Simulation summary

| Compound | Symmetry | Case | Theory | Remark | Result |
|---|---|---|---|---|---|
| RuCo3NiSi10 | Cm, monoclinic | +2% axial strain along [010] at fixed cross-section | DFT (PBEsol) | - | DOS near EF (about ±0.4 eV) 0.368 states/eV per atom; energy difference ΔE with respect to the unstrained lattice 4.412 meV/atom; uniaxial normal stress (compression negative) 5.304 GPa |
| Nb2CN | P4/mmm, tetragonal | - | vdW-DF | - | DOS near EF (about ±0.4 eV) 0.438 states/eV per atom |
| BiVS4 | P-6m2, hexagonal | antiferromagnetic order between adjacent (10-10) planes | PBE+D3(BJ) | - | DOS near EF (about ±0.4 eV) 0.716 states/eV per atom; largest local spin magnetic moment μ_spin 0.449 μ_B; energy relative to the solution obtained from ferromagnetic initial spins -43.20 meV per V atom |
| CoIr | P4/nmm, tetragonal | P4/nmm-ordered, unlike-pair fraction 50% | DFT (PBE) | - | DOS near EF (about ±0.4 eV) 1.388 states/eV per atom; spin polarization near the Fermi level -9.75 %; largest local spin magnetic moment μ_spin 1.562 μ_B |
| Sn6GeC9 | R3m, rhombohedral | - | DFT (PBE) | - | DOS near EF (about ±0.4 eV) 0.199 states/eV per atom |
| RuCo | R-3m | - | DFT (LDA) | - | DOS near EF (about ±0.4 eV) 1.459 states/eV per atom; largest local spin magnetic moment μ_spin 1.071 μ_B |
| Ta2NbN3 | P3, trigonal | -2.4% axial strain along [11-20] at fixed cross-section | DFT (PBEsol) | doubtful: the average over energy may be far from the value at the Fermi level itself, and can even change the other way | DOS near EF (about ±0.4 eV) 0.121 states/eV per atom |
| Zr8C3N5 | C2/m, monoclinic | C2/m-ordered, unlike-pair fraction 29% | r²SCAN+rVV10 | - | DOS near EF (about ±0.4 eV) 0.267 states/eV per atom; energy difference ΔE with respect to the Cm ordered configuration 10.98 meV/atom |
| Cu5NiO8 | R-3m, rhombohedral | - | DFT (PBE) | doubtful | DOS near EF (about ±0.4 eV) 0.746 states/eV per atom |
| HfVO4 | P-421m, tetragonal | +2% equibiaxial strain in (001) | DFT (PBEsol) | - | DOS near EF (about ±0.4 eV) 0.371 states/eV per atom; spin polarization near the Fermi level 95.70 %; largest local spin magnetic moment μ_spin 0.982 μ_B; energy difference ΔE with respect to the unstrained lattice 10.10 meV/atom; average in-plane stress (tensile positive) 7.279 GPa |
| pyrite-type platinum dibismuthide | - | - | DFT (PBE) | - | DOS near EF (about ±0.4 eV) 0.406 states/eV per atom; total energy with respect to the P31m structure -11.09 meV/atom |
| TiMo3CN3 | P3m1, trigonal | -0.75% equibiaxial strain in (11-20) | DFT (r2SCAN) | - | DOS near EF (about ±0.4 eV) 0.430 states/eV per atom; energy difference ΔE with respect to the unstrained lattice 2.709 meV/atom; average in-plane stress (tensile positive) -5.544 GPa |
| AlB7P8 | Imm2, orthorhombic | at 1 gigapascals | PBE+D3(BJ) | - | DOS near EF (about ±0.4 eV) 0.060 states/eV per atom |
| CoPtCu2Al8 | C222 | - | DFT (PBEsol) | - | DOS near EF (about ±0.4 eV) 0.438 states/eV per atom |
| indium (In) | R-3m, rhombohedral | - | PBE+D3(BJ) | - | DOS near EF (about ±0.4 eV) 0.432 states/eV per atom |
| ordered WGe0.5Si1.5 | P2/m, monoclinic | sheared by +1.12% between the [001] and [010] axes | DFT (PBEsol) | - | DOS near EF (about ±0.4 eV) 0.163 states/eV per atom; energy difference ΔE with respect to the unstrained lattice 0.860 meV/atom; shear stress 1.794 GPa |
| ordered W0.5Mo0.5Al5 | P312, trigonal | -2% equibiaxial strain in (0001) | DFT (PBE) | - | DOS near EF (about ±0.4 eV) 0.185 states/eV per atom; energy difference ΔE with respect to the unstrained lattice 11.58 meV/atom; average in-plane stress (tensile positive) -6.134 GPa |
| NaY2Zn8In | Pmm2 | +0.8% uniaxial strain along [001] | DFT (LDA) | - | DOS near EF (about ±0.4 eV) 0.477 states/eV per atom |
| TiMo3S5Te3 | P3m1, trigonal | - | DFT (PBE) | - | DOS near EF (about ±0.4 eV) 0.325 states/eV per atom; largest local spin magnetic moment μ_spin 0.001 μ_B; spin polarization near the Fermi level 5.93 % |
| MoCo3Si8 | Cmmm, orthorhombic | - | DFT (LDA) | - | DOS near EF (about ±0.4 eV) 0.454 states/eV per atom |
| In3Ga4N2As5 | R3m | - | DFT (r2SCAN) | - | DOS near EF (about ±0.4 eV) 0.080 states/eV per atom |
| VNb2MoSi8 | P4/mmm, tetragonal | - | DFT (r2SCAN) | - | DOS near EF (about ±0.4 eV) 0.283 states/eV per atom |
| Mn3Co2Ni7 | P2/m | +1.6% biaxial strain in the (001) plane | DFT (r2SCAN) | - | DOS near EF (about ±0.4 eV) 0.678 states/eV per atom; spin polarization near the Fermi level -38.45 %; largest local spin magnetic moment μ_spin 3.444 μ_B |
| Fe3Au3O8 | R32, rhombohedral | -3% equibiaxial strain in (0001) | DFT (PBE) | - | DOS near EF (about ±0.4 eV) 0.571 states/eV per atom; spin polarization near the Fermi level -58.61 %; largest local spin magnetic moment μ_spin 2.427 μ_B; average in-plane stress (tensile positive) -4.348 GPa |
| SbVTe4 | P63/mmc | - | PBE+D3(BJ) | - | DOS near EF (about ±0.4 eV) 0.699 states/eV per atom; spin polarization near the Fermi level 38.31 %; largest local spin magnetic moment μ_spin 1.275 μ_B |
| TiW2NbS8 | P3m1, trigonal | -2% equibiaxial strain in (0001) | GFN1-xTB (tight binding) | - | DOS near EF (about ±0.4 eV) 0.469 states/eV per atom; energy difference ΔE with respect to the unstrained lattice 8.197 meV/atom; average in-plane stress (tensile positive) -4.252 GPa |
| CaZrRh2In10 | Pmmm, orthorhombic | - | optB88-vdW | - | DOS near EF (about ±0.4 eV) 0.429 states/eV per atom |
| NbMo3S7Se | P3m1, trigonal | +1% biaxial strain parallel to (0001), zero out-of-plane strain | BLYP | doubtful | DOS near EF (about ±0.4 eV) 0.195 states/eV per atom |
| CoNi4Si10 | Immm, orthorhombic | - | DFT (PBEsol) | doubtful: the average over energy may be far from the value at the Fermi level itself, and can even change the other way | DOS near EF (about ±0.4 eV) 0.220 states/eV per atom |
| La5In3 | P63/mcm, hexagonal | - | DFT (PBE) | - | DOS near EF (about ±0.4 eV) 1.528 states/eV per atom |
| AuAg9InBi | Pm, monoclinic | - | DFT (r2SCAN) | - | DOS near EF (about ±0.4 eV) 0.260 states/eV per atom |
| Mo2Ga5 | P4/mbm, tetragonal | sheared by +1.8% between the [100] and [001] axes | DFT (PBE) | - | DOS near EF (about ±0.4 eV) 0.490 states/eV per atom; energy difference ΔE with respect to the unstrained lattice 0.520 meV/atom; shear stress 0.639 GPa |